First-principles data

H-covered 4H-SiC(11-20), reaction CH4(g) + H* → CH3* + H2(g) (exchange with a surface group; the two bonds swap partners) at a surface Si atom, 1.07 nm² cell by transition-state theory on HSE06-D3(BJ)//r2SCAN+rVV10 (remark: not checked against measurements) → log10 of the rate of crossing the barrier in s⁻¹ (from the gas at 1 Torr, per free site, 1100 °C) -8.2, log10 of the rate of crossing the barrier in s⁻¹ (from the gas at 1 Torr, per free site, 1350 °C) -6.3, log10 of the rate of crossing the barrier in s⁻¹ (from the gas at 1 Torr, per free site, 1600 °C) -4.8
pristine GaN(10-10), surface N atom (bonded to 3 Ga, and to C of the adsorbate; 0.1 Å below the adsorbate-free surface's top heavy atom) beside intact adsorbed HCOOH, coverage 1.01 × 10¹⁴ cm⁻² by r2SCAN+rVV10 (remark: at best metastable, as a reacted form is lower) → shortest bond length N-Ga 1.91 Å, longest bond length N-Ga 1.98 Å, bond length N-C (to the adsorbate) 1.51 Å
Ga2O3 (amorphous), O atom (neighbours Ga at 1.88 Å (which has 4 O), Ga at 1.91 Å (3 O), Ga at 1.95 Å (4 O); 2.7 Å from the defect) at an O vacancy holding one H (charge 0; as H on metal; the missing O was bonded to 3 Ga; nearest metals Ga at 1.9 Å, Ga at 2.1 Å, Ga at 2.1 Å, Ga at 3.1 Å and Ga at 3.6 Å) by LAK on r2SCAN geometries (remark: a learned potential made the glass; this form is never the stable one in HSE06) → net s spin on the atom (in its PAW sphere) 0.013 electrons, net p spin on the atom (in its PAW sphere) 0.042 electrons
baddeleyite-type HfO2, Nb incorporated on the Hf sublattice next to Lu incorporated on the Hf sublattice (Nb_Hf–Lu_Hf), ground-state configuration in each charge state by HSE06 hybrid DFT (remark: not checked against measurements) → transition level above valence band (+1/0) 0.29 eV, pressure coefficient of the transition level's height above the valence band (+1/0) -2 meV/GPa, pressure coefficient of the transition level's depth below the conduction band (+1/0) 3 meV/GPa
RhAl [Pm-3m], Br trapped at a vacancy of Rh, Br next to 8 Al and 6 Rh, including the vacancy's formation, Br taken from Br2 gas, removed Rh referred to the pure element by RPBE on rescaled r2SCAN geometries (remark: not checked against measurements) → solution energy (without zero-point energy) 5.78 eV, solution energy (with zero-point energy from r2SCAN) 5.79 eV
H2* → 2 H* on CH2CHCH2-precovered Ir(211) (1.8 CH2CHCH2/nm²), supercell area of 1.09 nm² by harmonic transition-state theory on r2SCAN+rVV10//rev-vdW-DF2 (remark: the same calculation in rev-vdW-DF2 missed its lab check on clean surfaces' barriers; it may split as it lands; the saddle is mainly another motion than the bond's breaking) → log10 of the forward rate constant in s⁻¹ (200 °C) 10.3, log10 of the forward rate constant in s⁻¹ (300 °C) 10.5, log10 of the forward rate constant in s⁻¹ (400 °C) 10.7
monolayer of MoS2, then modified (S replaced by 2 O: 2.9 per nm²), recoil ejection of SO from the surface, 2.449 eV kick of the SO group as a whole away from the surface along its normal, attached through 2 S-O bonds, S 0.87 Å below the topmost atom, 1.40 nm² cell at 0 K, one trajectory, fragment = kicked atoms with any co-departing ligands, minus dropped ones by r2SCAN molecular dynamics (remark: may be off, as the trajectory didn't conserve energy well) → force pulling the departing fragment back (at 469.8 fs) -0.11 eV/Å, force pulling the departing fragment back (at 556.8 fs) -0.50 eV/Å
amorphous phase of GeSe2, reaction Ge-Se + HBr → Ge-Br + H-Se of one molecule with one Ge-Se bond, representative scissile bond of 2.65 Å, attacked Ge center 3-fold coordinated by Se, departing Se 3-fold by Ge, angled 97° and 105° from that bond by transition-state theory on r2SCAN+rVV10 (remark: not checked against measurements; a learned potential made the glass; the attacked bond doesn't fully break; no tunnelling or back reaction) → log10 of the prefactor in s⁻¹ (including the zero-point term, 900 °C) 13.0
Ru [P63/mmc], randomly placed I atoms on Ru sites, 6.2 per 100 lattice sites, atoms at rest, averaged over directions by LDA + Kubo-Greenwood on PBEsol geometries → residual resistivity 56.4 μΩ cm, residual resistivity per defect concentration 9.0 μΩ cm per % of sites
rutile GeO2 [P4_2/mnm, no. 136], N incorporated on the O sublattice next to N incorporated on the O sublattice (N_O–N_O), charge -1, spin 1/2, about C1 symmetry, nucleus: N with 3 Ge at 1.90 to 1.92 Å, part of the defect and with the most spin by HSE06 hybrid DFT → isotropic ¹⁴N hyperfine coupling a 32.8 MHz, axial ¹⁴N hyperfine coupling b (A∥ = a + 2b) 40.4 MHz, quadrupole coupling eQVzz/h of ¹⁴N 3.49 MHz, field-gradient asymmetry η 0.25, net spin on the atom (in its Voronoi cell) 0.845 electrons, net s spin on the atom (in its PAW sphere) 0.022 electrons
a-InZnO (In:Zn = 2:1), Zn atom (bonded to 4 O; 3.56 Å from the defect) at an O vacancy (charge 0; the missing O was bonded to 2 In and 1 Zn; nearest metals In at 1.5 Å, In at 1.9 Å, Zn at 2.1 Å, Zn at 3.6 Å and In at 3.6 Å) by r2SCAN meta-GGA (remark: such values missed their lab check; a learned potential made the glass; includes a lasting rearrangement of the glass) → quadrupole coupling C_Q of ⁶⁷Zn 28.8 MHz, field-gradient asymmetry η 0.81
reaction of adsorbed MoO2F2 with adsorbed Zn to give adsorbed MoO2F and adsorbed ZnF on Mo(110) pre-covered with 14.3 Zn atoms per nm², supercell area of 1.12 nm² by harmonic transition-state theory on optB88-vdW//rev-vdW-DF2 (remark: the same calculation in rev-vdW-DF2 missed its lab check on clean surfaces' barriers; the barrier may be too low, as DFT didn't follow the whole path; only an estimate, as no saddle converged; may be too fast, as any rise to the separated fragments isn't counted) → log10 of the forward rate constant in s⁻¹ (200 °C, per site at unit coverages) 9.0, log10 of the forward rate constant in s⁻¹ (300 °C, per site at unit coverages) 9.6, log10 of the forward rate constant in s⁻¹ (400 °C, per site at unit coverages) 10.0
α-cristobalite SiO2(101) with 4.9 single silanols per nm², band of the torsion of OH bonded to Si (one mode per cell) at the reacting site after the step Hf-O-H* + SiMe3(NMe2) → Hf-O-SiMe3* + HNMe2 (earlier: HfCl4 binds at O-H and loses Cl as HCl, then H2O replaces the grafted group's Cl with OH, releasing HCl (three times)), 1.6 nm² cell by r2SCAN+rVV10 (remark: the product may have lower forms) → share of the named motion in the band 62 %
theta-Al2O3, Si incorporated on the Al sublattice next to N incorporated on the O sublattice (Si_Al–N_O), charge +1, spin 1/2, on the Al site with 4 O at a mean 1.77 Å and the O site with 3 Al at a mean 1.79 Å, about C1 symmetry, nucleus: Al with 3 O at 1.74 to 1.78 Å and 1 N at 1.86 Å, 1.86 Å from the atom with the most spin by r2SCAN on HSE06 geometries (remark: the isotropic part lacks core polarization) → isotropic ²⁷Al hyperfine coupling a -31.1 MHz, axial ²⁷Al hyperfine coupling b (A∥ = a + 2b) -0.42 MHz
amorphous InGaZnO_x (In/Ga/Zn molar ratio 2/3/1), Ga atom (bonded to 4 O at 1.84 to 1.96 Å), pristine, quenched model 3 by r2SCAN meta-GGA (remark: such values missed their lab check; a learned potential made the glass) → quadrupole coupling C_Q of ⁷¹Ga -23.9 MHz, field-gradient asymmetry η 0.23
reaction Ni(CH2CHCH2)2(g) + SiH2I2(g) → NiSi(s) + 3 C2H2(g) + 3 H2(g) + I2(g) by CCSD(T) with measured sublimation enthalpies and rev-vdW-DF2's formation energy of the solid → reaction enthalpy at 298 K 5.56 eV
In2O3 (amorphous), O atom (bonded to 4 In; 2.98 Å from the defect) at an O vacancy holding one H (charge +1; as H on metal; the missing O was bonded to 4 In; nearest metals In at 2.3 Å, In at 2.4 Å, In at 2.5 Å, In at 2.6 Å and In at 3.5 Å) by LAK on r2SCAN geometries (remark: such values missed their lab check; a learned potential made the glass) → quadrupole coupling C_Q of ¹⁷O -2.68 MHz
amorphous InGaZnO_x (In/Ga/Zn molar ratio 4/1/1), O atom (bonded to 2 In and 1 Ga; 2.55 Å from the defect) at interstitial H (charge -1; as H on metal; nearest metals Ga at 1.6 Å, In at 2.0 Å, In at 3.1 Å, In at 3.3 Å and In at 3.4 Å) by HSE06 on r2SCAN geometries (remark: such values missed their lab check; a learned potential made the glass; usually not the lowest form at this charge; includes a lasting rearrangement of the glass) → quadrupole coupling C_Q of ¹⁷O 5.18 MHz
amorphous InGaZnO_x (In/Ga/Zn molar ratio 10/1/1), H atom (neighbours In at 1.98 Å (which has 5 O), In at 2.00 Å (3 O); nearest O at 2.58 and 2.60 Å) at an O vacancy holding one H (charge 0; as H on metal; the missing O was bonded to 4 In; nearest metals In at 1.9 Å, In at 2.0 Å, In at 2.5 Å, In at 2.9 Å and In at 4.1 Å) by LAK on r2SCAN geometries (remark: not checked against measurements; a learned potential made the glass; it may ionize in a larger cell; this form is never the stable one in HSE06) → isotropic ¹H hyperfine coupling 277 MHz, principal ¹H hyperfine value (smallest in size) 272 MHz, principal ¹H hyperfine value (middle in size) 273 MHz, principal ¹H hyperfine value (largest in size) 288 MHz
gas-phase reaction Hf(N(CH3)2)3Cp + HOSiH2OSiH2OH → Hf(OSiH2OSiH2OH)(N(CH3)2)2Cp + HN(CH3)2, path: direct proton transfer from the second OH; second reactant: a molecular model of a pair of neighbouring silanols; surface modeled: silica by PBE0-D3(BJ)//ωB97X-D3(BJ) (remark: not checked against measurements) → activation enthalpy at 298 K (from separated reactants, singlet path) -56.6 kJ/mol
amorphous Ga-Zn oxide (Ga:Zn = 2:1), Ga atom (bonded to 4 O at 1.83 to 1.89 Å) (the lower in coupling of 2 such), defect-free, quenched sample 6 by HSE06 on r2SCAN geometries (remark: such values missed their lab check; a learned potential made the glass) → quadrupole coupling C_Q of ⁷¹Ga 9.9 MHz
O2 interstitial in amorphous Ga-Zn oxide with a cation ratio of Ga:Zn = 5:1, at the edge of a void, where it stays an S = 1 O2 molecule at net charge 0, neither O attached to a metal, electron chemical potential at the CBM, O2 gas reservoir by HSE06 hybrid DFT (remark: a learned potential made the glass; not checked against measurements, and a related check on crystals missed; without dispersion; one site in one model) → formation energy (charge 0) 1.20 eV, formation energy (charge -2) -0.87 eV
orthorhombic IrSi [Pnma, no. 62], free-standing (001) slab, 1.88 nm thick,, slab of 24 atomic layers cleaved to leave Si 0.89 Å above the underlying Ir plane on each face by PBEsol on rescaled r2SCAN geometries (remark: this method missed its lab check on elements' work functions) → work function 4.86 eV
ordered Hf0.5Zr0.5O2 [Pc, no. 7], Y incorporated on the Zr sublattice next to N incorporated on the O sublattice (Y_Zr–N_O), polar orthorhombic phase, Hf and Zr in alternate (001) planes, charge +1, spin 1/2, on the O site with 2 Hf and 1 Zr at a mean 2.11 Å, about C1 symmetry, nucleus: Hf with 6 O at 2.07 to 2.29 Å and 1 N at 2.23 Å, 2.23 Å from the atom with the most spin by PBEsol on HSE06 geometries → net spin on the atom (in its Voronoi cell) 0.018 electrons
silicon vacancy near the interface between SiO2 and Si0.75Ge0.25(110) strained to the Si lattice, 8.7 Å into Si0.75Ge0.25 from interface 1, local environment 3 Ge + 1 Si by HSE06 hybrid DFT (remark: one site in one model) → net spin moment (charge state -1) 1 μB, shortest distance across the vacancy, Ge-Ge (charge state -1) 2.92 Å, largest Hirshfeld spin of one atom, on Si (charge state -1) 0.27 μB
wurtzite ZnO(10-10) face after fluorination to 11.9 F atoms per nm², surface Zn atom (bonded to O and 2 F, and to 2 F of the adsorbate; 2.7 Å below the adsorbate-free surface's top heavy atom) beside reacted NF3 (split into NO (with O from the slab, with no bond to the surface) and 3 × F (on Zn)), coverage 0.75 × 10¹⁴ cm⁻² by HSE06 ΔSCF on r2SCAN+rVV10 geometries (remark: its lab check passed, but had no case like this; the surface is metastable, as it has a lower form; other products may be lower) → core-level Zn 2p3/2 binding-energy shift (relative to the substrate's own line) 0.93 eV
TiO2:Be,W (rutile, 1 Be_Ti + 1 W_Ti in 16 f.u.), lowest-energy configuration found, relaxed to zero stress, space group P1, ideal rutile axes with a ≤ b, single domain at 0 K and constant strain by DFT-LDA (remark: the same calculation in r2SCAN+rVV10 missed its lab check; the rutile cell is partly reconstructed; the rutile cell can't hold a distortion that may lower it; the cell is polar, so this may be a frozen ferroelectric's response; undoped rutile TiO2 comes out much too soft) → permittivity between fields of ±1 MV/cm (along c) 132, polarization induced by 1 MV/cm (along c, in the stiffer sense) 11.32 μC/cm², energy density stored at 1 MV/cm (along c, in the stiffer sense) 5.38 J/cm³, polarization induced by 1 MV/cm (along c, in the softer sense) 11.89 μC/cm², energy density stored at 1 MV/cm (along c, in the softer sense) 5.77 J/cm³
a-InGaO (In:Ga = 1:1), O atom (of a hydroxyl; neighbours Ga at 1.92 Å (which has 4 O), Ga at 1.98 Å (4 O); H at 0.977 Å; 0.98 Å from the defect) at interstitial H (charge +1; as a hydroxyl; nearest metals Ga at 2.4 Å, Ga at 2.5 Å, Ga at 2.5 Å, Ga at 2.6 Å and In at 3.2 Å) by LAK ΔSCF on r2SCAN geometries (remark: a learned potential made the glass; without the cell's charged background, about 0.2 eV higher per unit of positive charge) → core-level O 1s binding-energy shift (relative to its element's mean in the defect-free film) 1.99 eV
Ge(111), with one H on each top Ge atom, etch step (*Ge)SiHF2 + HF(g) + H2O(g) → *GeH + H2O(g) + SiHF3(g) (HF breaking the last Si-Ge back bond, with H2O as the proton's relay), 1.25 nm² cell by RPBE//r2SCAN+rVV10 (remark: not checked against measurements; other bonds change too) → reaction energy (from the separated reactants to the separated products) -1.34 eV, reaction energy (from the separated reactants to the adsorbed products, before desorption) -1.21 eV, desorption energy of both gaseous products -0.13 eV
H-Si(110) surface with each top Si atom singly terminated, etch step (*Si)(*SiH)2Si• + IF5(g) → (*Si)(*SiH)2SiF + IF4(g) (the dangling bond taking F from IF5), cell area 1.25 nm² by r2SCAN+rVV10 (remark: its k-points omit Γ, so the gap may be too wide) → highest occupied level of the slab (before the step, relative to vacuum) -5.07 eV, lowest unoccupied level of the slab (before the step, relative to vacuum) -3.87 eV, highest occupied level of the slab (after the step, with any gaseous product gone, relative to vacuum) -5.45 eV
second intermediate in the aqueous cleavage of the Si-Si bond of SiH3-SiH3 (a cluster model of silicon) by OH⁻, 6 further explicit waters, etchant at 1 mol/L, associative path; at this point: with the bond broken and a new group on the center by ωB97M-V/SMD//B3LYP-D4 → intrinsic atomic orbital charge on the central Si 1.01 e, intrinsic atomic orbital charge on the leaving Si -0.23 e, Si-O Wiberg bond order (new bond) 0.75
defect complex of Si_Al and H near the interface of amorphous Al2O3 on amorphous InGaZnO4, a-Al2O3 side of interface 1, d = 0.9 Å by TASK (remark: one site in one model; one charge is only metastable; the passivant doesn't stay bonded at the defect; the same calculation in HSE06 missed its lab check) → transition level above valence band of amorphous InGaZnO4 (+2/+1) 5.11 eV, transition level above valence band of amorphous InGaZnO4 (+2/0) 2.89 eV